Task: estimate the ωB97M-V/SMD//B3LYP-D4 with 12 explicit outer waters result for [PbBr(H₂O)₄]+ in water (roughly square pyramidal, singlet).
Answer: total IAO charge on the outer water molecules 0.30 e

Q: What does TASK give for Ga vacancy point defect near the junction of GaN(0001) and Al₀.₅Ga₀.₅N lattice-coherent with it in the plane (d = 1.0 Å from interface 1 into GaN, (0001) Ga-face of GaN abutting Al₀.₅Ga₀.₅N, NN: 4 N) (remark: one site in one model; the defect moves or rebonds away from this site; includes a wider rearrangement of the stack; the same calculation in HSE06 missed its lab check)?
A: The +3/0 CTL relative to the GaN VBM is 0.03 eV.

Task: estimate the r2SCAN+rVV10 result for the band of the skeletal bend at N bonded to Al, two C and Hf (mixed with the Hf-N stretch of N bonded to Al, two C and Hf; Al-N stretch of N bonded to Al, two C and Hf; the lower in wavenumber of 2 such; one mode per cell) at the reacting site after the step Hf(NMe2)4 → Hf(NMe2)3* + NMe2* on bare Al(111) (1.1 nm² cell) (remark: the product may have lower forms).
Answer: contrib. of named motion to band 29 %

Task: estimate the r2SCAN on HSE06 geometries result for B on Si's site next to P on Si's site in HfSiO4 (I41/amd) (charge +1, spin 1/2, about Cs symmetry, nucleus: O with 1 B at 1.46 Å and 2 Hf at 2.15 to 2.20 Å, 2.5 Å from the atom with the most spin, mean of 2 alike).
Answer: ¹⁷O quadrupole coupling constant -3.44 MHz and spin-up minus spin-down electron count in the atom's Voronoi cell 0.070 electrons

Q: What does harmonic transition-state theory on rev-vdW-DF2 give for the loss of one N atom from adsorbed N₂O to the Rh(111) surface, leaving NO* and N*, at a CO precoverage of 9.9 per nm² (supercell area of 1.01 nm²) (remark: this method missed its lab check on clean surfaces' barriers; the barrier may be too high, as the path starts above the reactants' lowest state; the barrier may be too low, as DFT didn't follow the whole path; an earlier saddle may be higher)?
A: The log10 of the forward rate constant in s⁻¹ at 200 °C is 4.5, the log10 of the forward rate constant in s⁻¹ at 300 °C is 5.8, the log10 of the forward rate constant in s⁻¹ at 400 °C is 6.8, the lg(k_rev/s⁻¹) at 300 °C, site-normalised, unit coverages is 1.1 and the log10 of the reactive uptake coefficient at 300 °C, excluding site blocking by the layer is -5.4.

Q: What does DFT-HSE06 give for F on O's site next to F on O's site in HfZrO4 (Pc) (polar orthorhombic phase, Hf and Zr in alternate (001) planes, charge +1, spin 1/2, on the O site with 1 Hf and 2 Zr at a mean 2.11 Å and the O site with 2 Hf and 1 Zr at a mean 2.11 Å, about C1 symmetry, nucleus: Zr with 5 O at 2.13 to 2.22 Å and 2 F at 2.18 to 2.33 Å, with the most spin) (remark: hardly checked against measurements for such a metal; this charge is never the stable one; much of the isotropic part may be the PAW potential's error; the isotropic part is numerically unsure by about 3 MHz; the orbital term is left out, and may be large; the isotropic part lacks core polarization)?
A: The smallest-magnitude principal value of the ⁹¹Zr hyperfine tensor is 49.8 MHz, the intermediate-magnitude principal value of the ⁹¹Zr hyperfine tensor is 115 MHz and the largest-magnitude principal value of the ⁹¹Zr hyperfine tensor is 120 MHz.

Q: What does DFT-r2SCAN give for an O atom (bonded to 1 In, 1 Ga and 2 Zn; 2.86 Å from the defect) at interstitial H (charge -1; as H on metal; nearest metals In at 1.8 Å, Ga at 1.9 Å, Zn at 2.5 Å, Zn at 3.2 Å and In at 3.3 Å) in amorphous In-Ga-Zn oxide (In:Ga:Zn = 2:1:3) (remark: such values missed their lab check; a learned potential made the glass; usually not the lowest form at this charge; includes a lasting rearrangement of the glass)?
A: The C_Q (e²qQ/h) of ¹⁷O is -2.42 MHz and the electric-field-gradient (EFG) asymmetry η is 0.61.

Task: estimate the rev-vdW-DF2 result for the elementary step RhF₆* → F* + RhF₅* on an Si-terminated MnP-type RhSi(011) slab (lattice setting b < a < c) carrying 12.6 preadsorbed Si per nm² (supercell area of 1.58 nm²) (remark: this method missed its lab check on clean surfaces' barriers; the surface itself rearranges; the layer rearranges into a higher form than its reference, and a lower one may exist; the search may have missed a lower arrangement of the layer; no saddle was found on the path; the clean surface's value is doubtful; further bonds break past the saddle).
Answer: difference in the proposed energy profile's maximum, precovered minus clean surface, with the gas phase as energy zero -1.72 eV

Q: What does PBEsol ΔSCF on HSE06 geometries give for an N atom (bonded to 4 Ga at 1.91 to 2.00 Å; 2.3 Å from the defect's centre; 6.0 Å into the GaN from the interface at the N face (000-1) of GaN) at interstitial H (charge -1; 4.7 Å into the GaN from the interface at the N face (000-1) of GaN) in a stack of Si3N4 on the polar faces of GaN (remark: atoms' shifts narrowly missed their lab check; one small model of the interface)?
A: The N 1s core-level shift (CLS) referenced to the same atom in the defect-free cell is -0.57 eV, the initial-state part of the defect-induced N 1s BE shift (same atom, with vs. without the defect) is -0.53 eV and the final-state term of ΔEB(N 1s) relative to the same atom in the defect-free model is -0.04 eV.

Q: What does PBEsol on r2SCAN geometries give for lanthanum diffusion by exchange with a vacancy in elemental silver (No. 225) (on the Ag sublattice, in a pair with one Ag vacancy) (remark: the same calculation in r2SCAN missed its lab check on differences between solutes)?
A: The activation energy of diffusion with equilibrium vacancies is 1.29 eV and the Q at fixed vacancy concentration is 0.30 eV.

Q: What does DFT-r2SCAN give for the tantalum–nitrogen complex (Ta_W–N_Se) in 2H-tungsten diselenide (No. 194) (2H polytype, at the measured lattice, charge 0, atom: N with 2 W at 2.00 Å and 1 Ta at 2.02 Å, part of the defect)?
A: The QTAIM atomic charge of N in the ground state is -1.27 e.

Task: estimate the harmonic transition-state theory on r2SCAN+rVV10//rev-vdW-DF2 result for the reaction Ir(hfac)(CO)2* → Ir(hfac)(CO)* + CO* on Ir(100) (hfac: hexafluoroacetylacetonate) (remark: the same calculation in rev-vdW-DF2 missed its lab check on barriers; the barrier may be too low, as DFT didn't follow the whole path; it probably has a faster way to split).
Answer: log10 of the forward rate constant in s⁻¹ at 200 °C 11.6, log10 of the forward rate constant in s⁻¹ at 300 °C 11.8, log10 of the forward rate constant in s⁻¹ at 400 °C 12.0 and log10 of the reactive sticking probability at 300 °C 0.0

Q: What does rev-vdW-DF2 give for the reaction Mo((CH3)3CN)2(N(CH3)2)2* → Mo((CH3)3CN)2(CH3NCH2)(N(CH3)2)* + H* on Si-terminated Mo5Si3(110) (remark: this method missed its lab check)?
A: The forward activation barrier from the adsorbed reactant is 1.00 eV and the apparent activation barrier, referenced to the gas-phase reactant is -1.28 eV.

Q: What does DFT-HSE06 give for Ga on Al's site next to interstitial Cu in α-Al2O3 (R-3c) (charge +2, spin 1/2, about C1 symmetry, nucleus: O with 4 Al at 1.89 to 2.07 Å and 1 Cu at 2.04 Å, 2.04 Å from the atom with the most spin)?
A: The ¹⁷O Fermi contact term is -4.16 MHz, the anisotropic ¹⁷O hyperfine coupling constant b (A∥ = a + 2b) is -3.81 MHz, the ¹⁷O quadrupole coupling constant is 2.20 MHz, the EFG asymmetry (Vxx − Vyy)/Vzz is 0.42, the spin-up minus spin-down electron count in the atom's Voronoi cell is 0.013 electrons and the spin-up minus spin-down s occupation in the atom's PAW sphere is 0.001 electrons.

Q: What does DD-r2SCAN give for P on O's site in wurtzite ZnO (P63mc) (net spin 0 μB at charge +5 and 1 μB at charge +4, in a metastable form at charge +5) (remark: it has rearranged away from the named sites; the same atoms are lower as another defect; one charge is never the lowest (negative U); an unsure charge correction; from an extrapolated curve; such values missed their lab check)?
A: The energy released on relaxing charge state +4 from the equilibrium geometry of charge state +5 to its own is 1.17 eV and the mean number of phonons emitted (Huang–Rhys factor) on relaxing in charge state +4 from the charge +5 geometry is 57.

Q: What does PBEsol ΔSCF on r2SCAN+rVV10 geometries give for a Br atom (bonded to Ta; Br-Ta 2.48 Å; one of 4 alike) of intact adsorbed TaBr5 on α-cristobalite SiO₂(101) surface with 4.9 single silanol groups per nm² (0.61 nm⁻² coverage) (remark: not checked against measurements)?
A: The Br 3d5/2 CLS relative to gas-phase TaBr₅ (Br bonded to Ta, averaged over 5 atoms) is -1.29 eV.

Q: What does r2SCAN+rVV10//rev-vdW-DF2 give for the reaction AlI3* → AlI2* + I* on Al-terminated θ-CuAl2(001) precovered with 2.2 acac per nm² (1.83 nm² cell, acac: acetylacetonate) (remark: the same calculation in rev-vdW-DF2 missed its lab check on clean surfaces' barriers; the layer has a lower arrangement that the search missed; the surface itself rearranges; the layer rearranges into a higher form than its reference, and a lower one may exist)?
A: The apparent activation barrier, referenced to the gas-phase reactant is -1.13 eV.

Q: What does r2SCAN+rVV10 give for the reaction O-H* + GaEt3 → O-GaEt2* + C2H6 (first ligand exchange) on amorphous InGaZnO4 with 6.9 OH per nm² (1.16 nm² cell) (remark: one patch of a glass that a learned potential made)?
A: The calculated pre-reaction bandgap of the thin slab with surface states included is 1.87 eV, the calculated thin-slab Eg at the TS including surface states is 1.83 eV and the calculated final-state band gap Eg of the thin slab (with surface states, without any gas-phase product) is 1.75 eV.

Task: estimate the DFT-r2SCAN result for an O atom (bonded to 3 Ga; 3.14 Å from the defect) at an O vacancy (charge 0; the missing O was bonded to 2 Ga and 1 Zn; nearest metals Zn at 1.3 Å, Ga at 1.6 Å, Ga at 2.8 Å, Ga at 3.2 Å and Ga at 3.5 Å) in amorphous Ga-Zn-O with Ga:Zn = 2:1 (remark: not checked against measurements; a learned potential made the glass; includes a lasting rearrangement of the glass; with the core hole its sign may differ).
Answer: initial-state O 1s core-level shift (CLS) from the mean O binding energy in the defect-free film 0.43 eV and defect-induced initial-state shift in the O 1s binding energy of the same atom -0.38 eV

Task: estimate the HISS result for interstitial H near the HfO₂/Ge(001) interface (3.9 Å into Ge, measured from interface 1, the upper (001) Ge face in contact with HfO₂, 1 Ge bonds (q = +1), 1 Ge bonds (q = -1)) (remark: one site in one model; includes a wider rearrangement of the stack; not converged with the cell's size; its depth differs with its charge; the same calculation in HSE06 missed its lab check).
Answer: effective correlation energy U for defect charge q = 0 -2.42 eV

Q: What does r2SCAN+rVV10 give for polar orthorhombic (Pca21) HfO2 with Er on 6.25% of the cation sites and compensating vacancies on 1.56% of the O sites (clamped to the polar phase's (001) plane at 0% biaxial strain, in its own lowest orientation, one quasi-random Hf30Er2O63 cell)?
A: The average QTAIM atomic charge of Er is 2.20 e, the average QTAIM atomic charge of Hf is 2.73 e and the average QTAIM atomic charge of O is -1.37 e.

Q: What does DFT-HSE06 give for the vacancy–carbon complex (V_Si–C_Si) in 4H-silicon carbide (h and k Si sites, moment 2 μB for q = 0 and 3 μB for q = -1, metastable structure for q = 0) (remark: may be a broken-symmetry spin state; the spin is unsure; such barriers missed their lab check, and real ones can be far lower)?
A: The classical hole capture barrier at charge -1 from the configuration coordinate diagram is 1.24 eV and the hole capture barrier from Marcus theory (initial charge state -1) is 1.21 eV.

Q: What does LAK on r2SCAN geometries give for an O atom (bonded to 2 In and 2 Zn; 3.95 Å from the defect) at an O vacancy (charge +2; the missing O was bonded to 5 Zn; nearest metals Zn at 2.0 Å, Zn at 2.1 Å, Zn at 2.1 Å, Zn at 2.5 Å and Zn at 2.5 Å) in amorphous In-Zn oxide (In:Zn = 1:2) (remark: such values missed their lab check; a learned potential made the glass; includes a lasting rearrangement of the glass)?
A: The C_Q (e²qQ/h) of ¹⁷O is 0.89 MHz.

Task: estimate the transition-state theory on HSE06//r2SCAN+rVV10 result for a single O adatom on monolayer 1T-PtSe2 (remark: the same calculation in r2SCAN+rVV10 missed its lab check on barriers; the prefactor is assumed, and may be tenfold off).
Answer: rate constant k_hop(25 °C) per path, easiest direction 5.5e-11 s⁻¹, rate constant k_hop(100 °C) per path, easiest direction 2.9e-06 s⁻¹, rate constant k_hop(250 °C) per path, easiest direction 0.79 s⁻¹ and rate constant k_hop(400 °C) per path, easiest direction 860 s⁻¹

Q: What does TASK on r2SCAN geometries give for cubic SiC (3C, F-43m) with 3.12% of the carbon atoms replaced by zinc (1.5×10²¹ cm⁻³) (neutral dopants in a periodic supercell, undoped r2SCAN lattice parameters, without SOC) (remark: not checked against measurements)?
A: The dopant-induced CB edge shift (host-core reference) is 0.091 eV, the CBM spectral weight is 95 %, the Zn character at the bottom of the conduction band is 3.7 % and the minority-spin CBM minus majority-spin CBM is 0.048 eV.

Task: estimate the RPBE+D4 result for Ru diffusion along the coincidence interface of Cu(111) with two sheets of graphene (12:13 coincidence cell, 16.1° rotation, graphene strained -1.5% and -1.5%) (remark: the same calculation in r2SCAN missed its lab check; an idealized interface).
Answer: activation energy for diffusion along [1̄01] (including any defect formation energy) 2.29 eV and activation energy for diffusion along [12̄1] (including any defect formation energy) 2.29 eV

Task: estimate the HSE06 ΔSCF on r2SCAN+rVV10 geometries result for a surface O atom (bonded to 2 Zr, and to Si of the adsorbate; level with the adsorbate-free surface's top heavy atom) beside intact adsorbed SiCl4 on bare monoclinic ZrO2(-111) (coverage 0.75 per nm²) (remark: its lab check passed, but had no case like this; at best metastable, as a reacted form is lower).
Answer: O 1s core-level binding energy (CLBE, from the surface's pre-adsorption vacuum level, aligned to one measured peak) 535.59 eV and EB(O 1s) − EB(substrate O 1s) 0.41 eV

Q: What does r2SCAN+rVV10 give for the reaction Si-O + HCl → Si-Cl + H-O of one molecule with one Si-O bond in amorphous Al2SiO5 (mean over 2 typical bonds) (remark: barely checked against measurements; a learned potential made the glass; probably about 0.2 eV too low, to judge by coupled cluster on molecules; the search is unsure in glasses with a metal; many such bonds gave no path; the molecule may have easier ways to react; at some sites it includes the molecule's move from another atom, where it may react more easily)?
A: The reaction barrier measured from the molecule's most stable state beside the bond is 2.14 eV.

Task: estimate the rev-vdW-DF2//r2SCAN+rVV10 result for SF₆ adsorption on Si₀.₅Ge₀.₅(100), each dimer OH-terminated at Si and H-terminated at Ge, in an alternating (zigzag) arrangement along the row (coverage 0.82 per nm², reacted: split into SF4 (unbound) and 2 × F (on Si), 2 S-F bonds opened) (remark: not checked against measurements; one random arrangement of the alloy; other products may be lower).
Answer: adsorption energy of the reacted state relative to the gas-phase molecule (negative if exothermic) -3.55 eV

Q: What does RPBE//rev-vdW-DF2 give for the reaction TiCp2* → Ti(Cp)* + (Cp)* on N/Ti-terminated TiN(100) (remark: this method puts whole depositions too far uphill)?
A: The energy change of the surface reaction, each species adsorbed on its own is -0.03 eV.

Task: estimate the LAK with a full core hole on r2SCAN geometries result for an O atom (neighbours Ga at 1.84 Å (which has 4 O), Ga at 1.86 Å (4 O), Zn at 1.99 Å (4 O)) in amorphous Ga-Zn oxide (Ga:Zn = 5:1) (defect-free, quenched sample 4, 1 eV broadening, energy scale calibrated to ZnO's measured peak) (remark: not checked against measurements; a learned potential made the glass).
Answer: O K-edge absorption cross section at the 1st of 3 peaks 1.36 Mb, absolute height of the 2nd of 3 peaks in the oxygen K-edge absorption spectrum 0.45 Mb and photoabsorption cross-section σ at the 3rd of 3 O K-edge peaks 0.42 Mb

Q: What does DFT-r2SCAN give for an O atom (bonded to 4 Zn; 3.90 Å from the defect) at interstitial H (charge -1; as H on metal; nearest metals Zn at 1.6 Å, Zn at 1.7 Å, Zn at 3.1 Å, Zn at 3.5 Å and Ga at 3.5 Å) in amorphous Ga-Zn-O with Ga:Zn = 1:5 (remark: such values missed their lab check; a learned potential made the glass; usually not the lowest form at this charge; includes a lasting rearrangement of the glass)?
A: The C_Q (e²qQ/h) of ¹⁷O is -2.05 MHz and the electric-field-gradient (EFG) asymmetry η is 0.66.